Within HSE06, Cd<sub>2</sub>ZnO<sub>3</sub> (Cmc2<sub>1</sub>) is found to have a calculated bandgap of 1.4 eV.